Calculated properties

Hf2ZrSe4Te2 (C2/m), atomically thin sheet, 1-layer by r2SCAN+rVV10 -> electron affinity 4.97 eV
delafossite copper indium oxide (R-3m), mercury substitutional on indium, 1 in every 7 substituted by GGA-PBE (remark: doubtful: it includes the strain energy of another functional's geometry) -> substitution energy 3.54 eV
Si3GeSn2 (Imm2) by GGA-PBE -> shear modulus (Hill average) 41.56 GPa, Young's modulus (Hill average) 101.1 GPa, Poisson's ratio (Hill average) 0.216, Vickers hardness (empirical estimate) 6.276 GPa, longitudinal speed of sound in a polycrystal 5.225 km/s
SnSi5N8 (Pm), oxygen substitutional on nitrogen (site 4 of 8), x_O = 4.17% by HSEsol -> computed widest gap near the Fermi level 2.050 eV, computed gap between filled and empty levels 1.103 eV, net spin moment of the cell 1 μB, largest spin moment on one atom 0.280 μB
Zn5S4Se (Imm2), (100) face, 5.7 Å thick film by GGA-PBEsol -> ionization potential 5.92 eV
wolframite-type scandium orthotantalate (P2/c), (001) face, 5.1 Å thick film by DFT-LDA -> electron affinity 4.35 eV
GeSi3O8 (Cmmm), neutral interstitial helium, 24-atom supercell, elemental reference states by r²SCAN -> formation energy 3.22 eV
molybdenum, (001) face, 6.3 Å thick film by GGA-PBE -> computed band gap 0.00 eV [measured: bulk Mo (Im-3m): band gap = 0 eV (a metal, no gap)]
GeSi2C2Sn (P3m1), (11-20) face, 7.0 Å thick film by GGA-PBEsol -> density of states within about 0.2 eV of the Fermi level 0.436 states/eV per atom
LiAsSe2 (C2/m), neutral lithium self-interstitial, 32-atom supercell, elemental reference states by r²SCAN -> formation energy -1.26 eV
HfSn, (11-20) film, about 8 Å thick by GGA-PBEsol -> density of states within about 0.2 eV of the Fermi level 0.521 states/eV per atom
Nb2WMo2 (R-3m), (0001) face, 9.2 Å thick film by GGA-PBEsol -> mean distance to the nearest neighbour 2.618 Å, distance between the film's outermost nuclei 7.709 Å, shortest distance between two atoms 2.483 Å
SnSiO4 (P21/c) by GGA-PBE -> mean distance from Sn to its 6 nearest neighbours 2.066 Å
InGaAl6As8 (P1) by HSE (remark: doubtful: it includes the strain energy of another functional's geometry) -> energy of mixing from GaAl3As4 and InAl3As4 in the Cc structure 1.708 meV/atom
BiSb3Se3Te3 (Pm), atomically thin sheet, N = 3 layers by revPBE+D3(BJ) (remark: doubtful: it includes the strain energy of another functional's geometry) -> cleavage energy 0.66 J/m2
alpha-quartz germanium(IV) oxide (P3221), aluminum substitutional on germanium, x_Al = 16.7% by rSCAN -> net spin moment of the cell 1 μB, largest spin moment on one atom 0.195 μB
hafnium titanate (P21212) by HSE -> computed widest gap near the Fermi level 4.275 eV, computed gap between filled and empty levels 4.275 eV [measured: HfTiO4 (orthorhombic, Pbcn): optical gap = 3.42 eV (film, annealed, indirect allowed transition, XPS Hf:Ti 0.38:0.62, optical absorption)]
Li4CdP2 (R-3m), (11-20) face, 10.9 Å thick film by HSE06@PBE -> electron affinity 3.30 eV
Au2CuSn3 (P63/mmc), gallium substitutional on gold, x_Ga = 25% by GGA-PBE (remark: doubtful) -> density of states within about 0.4 eV of the Fermi level 0.400 states/eV per atom
NbSiAs (P4/nmm), tantalum substitutional on niobium, 1 in every 8 substituted by r2SCAN+rVV10 -> density of states within about 0.4 eV of the Fermi level 0.223 states/eV per atom
zirconium titanate (P2/c), (001) face, 12.7 Å thick film by PW91 (remark: doubtful: it includes the strain energy of another functional's geometry) -> surface energy 0.95 J/m2
HfPtS4 (P2/m), atomically thin sheet, 1-layer by PW91 (remark: doubtful: the cell's symmetry or starting geometry may have kept it from a lower structure) -> ionization potential 6.14 eV
TaAl, (110) film, about 12 Å thick ({100} on the underlying cubic axes), with In for the outermost Al by GGA-PBE -> density of states within about 0.2 eV of the Fermi level 0.522 states/eV per atom
WPBr (R3m), sheet, 1 layer by PBE+D3(BJ) -> hole mass (harmonic mean over directions) 0.643 m_e